Calculated properties

Crystal	Space group	Case	Theory	Remark	Result
NbSr₂N₃	C2/c, #15	(010) surface, outermost layer 2 Sr, subsurface 2 N	DFT (r2SCAN)	-	depth of empty surface states below the conduction band minimum 1.06 eV; isotropic surface stress f (tensile positive) 0.8 N/m
AgSbSO₂F₆	P2₁/c, #14	(101̄) surface, outermost layer 4 F, subsurface F	DFT (r2SCAN)	-	depth of empty surface states below the conduction band minimum 0.26 eV; isotropic surface stress f (tensile positive) 0.2 N/m
Zn₂La₂O₅	Pnma, #62	(100) surface, outermost layer 2 O, subsurface O	DFT (r2SCAN)	-	depth of empty surface states below the conduction band minimum 0.22 eV; isotropic surface stress f (tensile positive) -0.9 N/m
NiSeO₃	Pnma, #62	(110) surface, outermost layer a half layer of Se₂O₂, subsurface O	r2SCAN+U	-	depth of empty surface states below the conduction band minimum 0.53 eV; isotropic surface stress f (tensile positive) 0.2 N/m
MgBiO₃	P2₁/c, #14	(001) surface, outermost layer MgO, subsurface MgO and, on the other side, outermost layer O, subsurface O and 2 Bi	DFT (r2SCAN)	-	depth of empty surface states below the conduction band minimum 1.15 eV; directionally averaged mean tensile surface stress f 1.7 N/m
Mg2VO3	P-3m1	(10-12) surface, ending in Mg2VO3 over Mg2VO3	r2SCAN+U	-	depth of empty surface states below the conduction band minimum 1.44 eV; isotropic surface stress f (tensile positive) 3.1 N/m
RhTaO4	I41md	(110) surface, ending in 2 O over RhTa	DFT (r2SCAN)	-	depth of empty surface states below the conduction band minimum 0.49 eV; isotropic surface stress f (tensile positive) 0.1 N/m
MgB2C2	Pnnm	(010) surface, ending in half a plane of Mg over BC	DFT (r2SCAN)	-	depth of empty surface states below the conduction band minimum 1.47 eV; isotropic surface stress f (tensile positive) 0.7 N/m
VO	Pmmn, #59	(121) surface, outermost layer VO, subsurface VO	r2SCAN+U	-	depth of empty surface states below the conduction band minimum 1.66 eV; isotropic surface stress f (tensile positive) 1.9 N/m
NbCuO₃F	P1̄, #2	(001) surface, outermost layer O, subsurface F	DFT (r2SCAN)	-	depth of empty surface states below the conduction band minimum 0.76 eV; isotropic surface stress f (tensile positive) 1.0 N/m
BiCaO₂F	P2₁/m, #11	(001) surface, outermost layer Bi, subsurface O	DFT (r2SCAN)	-	depth of empty surface states below the conduction band minimum 1.15 eV; isotropic surface stress f (tensile positive) 2.0 N/m
PdNa₂O₃	C2/m, #12	(001) surface, outermost layer a half layer of Na, subsurface 3 O	DFT (r2SCAN)	The ionisation energy lies outside the usual range, so it may be wrong	depth of empty surface states below the conduction band minimum 0.44 eV; isotropic surface stress f (tensile positive) -0.4 N/m
Ca2MgO3	P-3m1	(21-32) surface, ending in Ca2MgO3 over Ca2MgO3	DFT (r2SCAN)	-	depth of empty surface states below the conduction band minimum 1.09 eV; isotropic surface stress f (tensile positive) 1.2 N/m
zinc-blende GaP	-	(100) surface, outermost layer a half layer of Ga, subsurface P	DFT (r2SCAN)	-	depth of empty surface states below the conduction band minimum 0.60 eV; isotropic surface stress f (tensile positive) -0.1 N/m
Co2B2O5	P-1	(01-1) surface, ending in O over Co	r2SCAN+U	-	depth of empty surface states below the conduction band minimum 0.16 eV; isotropic surface stress f (tensile positive) 1.9 N/m
Ba3Sc2O5S	P4/mmm	(001) surface, ending in half a plane of S over Ba	DFT (r2SCAN)	-	depth of empty surface states below the conduction band minimum 1.13 eV; isotropic surface stress f (tensile positive) -1.1 N/m
BaF₃	Pmmn, #59	(010) surface, outermost layer F, subsurface BaF	DFT (r2SCAN)	-	depth of empty surface states below the conduction band minimum 0.40 eV; isotropic surface stress f (tensile positive) 0.4 N/m
CaBa₂SeO₆	Fm3̄m, #225	(111) surface, outermost layer a half layer of Ca, subsurface Ba	DFT (r2SCAN)	-	depth of empty surface states below the conduction band minimum 0.78 eV; isotropic surface stress f (tensile positive) 0.7 N/m
BeGeAsP	I212121	(011) surface, ending in half a plane of As over Ge	DFT (r2SCAN)	-	depth of empty surface states below the conduction band minimum 0.38 eV; isotropic surface stress f (tensile positive) 2.0 N/m
FeO	C2/c, #15	(101̄) surface, outermost layer FeO, subsurface FeO	r2SCAN+U	-	depth of empty surface states below the conduction band minimum 0.10 eV; isotropic surface stress f (tensile positive) 2.4 N/m
MnFeO₄B	Pnma, #62	(110) surface, outermost layer a half layer of O, subsurface O	r2SCAN+U	-	depth of empty surface states below the conduction band minimum 0.41 eV; isotropic surface stress f (tensile positive) 1.6 N/m
C9H11ClCuN6	Pmn21	(100) surface, ending in H over H, CN, 2 C, 2 H, N and CuC3N2H3Cl	r2SCAN+rVV10	-	depth of empty surface states below the conduction band minimum 0.30 eV; isotropic surface stress f (tensile positive) 0.1 N/m
Sr₂NBr	R3̄m, #166	(101̄1) surface, outermost layer a half layer of Br, subsurface Sr	DFT (r2SCAN)	-	depth of empty surface states below the conduction band minimum 0.51 eV; isotropic surface stress f (tensile positive) 0.8 N/m
In₃Rb₂	I4/mmm, #139	(110) surface, outermost layer a half layer of Rb, subsurface In	DFT (r2SCAN)	-	depth of empty surface states below the conduction band minimum 0.15 eV; isotropic surface stress f (tensile positive) 0.6 N/m
AlCuTeSe	Cc, #9	(010) surface, outermost layer AlTeSe, subsurface Cu	DFT (r2SCAN)	-	depth of empty surface states below the conduction band minimum 0.22 eV; isotropic surface stress f (tensile positive) 0.5 N/m
CaVO2	R-3m	(10-14) surface, ending in CaVO2 over CaVO2	r2SCAN+U	-	depth of empty surface states below the conduction band minimum 1.52 eV; isotropic surface stress f (tensile positive) 2.3 N/m
PtCuF₆	P1̄, #2	(011̄) surface, outermost layer a half layer of F, subsurface a half layer of F and 2 F	DFT (r2SCAN)	-	depth of empty surface states below the conduction band minimum 0.64 eV; isotropic surface stress f (tensile positive) 1.4 N/m
Ir₂NbScSb₂	Pmn2₁, #31	(100) surface, outermost layer Ir2NbScSb2, subsurface Ir2NbScSb2	DFT (r2SCAN)	-	depth of empty surface states below the conduction band minimum 0.49 eV; isotropic surface stress f (tensile positive) 1.6 N/m
C₂H₄O₆P₂Sn₂	P2₁/c, #14	(010) surface, outermost layer O, subsurface O and Sn	r2SCAN+rVV10	-	depth of empty surface states below the conduction band minimum 0.24 eV; isotropic surface stress f (tensile positive) -0.3 N/m
PtSr₄O₆	R3̄c, #167	(112̄0) surface, outermost layer 2 Sr, subsurface 2 O	DFT (r2SCAN)	-	depth of empty surface states below the conduction band minimum 0.16 eV; isotropic surface stress f (tensile positive) 0.6 N/m
antiperovskite BiCa₃N	Pm3̄m, #221	(100) surface, outermost layer a half layer of Ca₂N, subsurface CaBi	DFT (r2SCAN)	-	depth of empty surface states below the conduction band minimum 0.18 eV; isotropic surface stress f (tensile positive) 0.7 N/m
Mn3WO6	R-3	(11-20) surface, ending in half a plane of Mn over 2 O	r2SCAN+U	-	depth of empty surface states below the conduction band minimum 0.11 eV; isotropic surface stress f (tensile positive) 0.1 N/m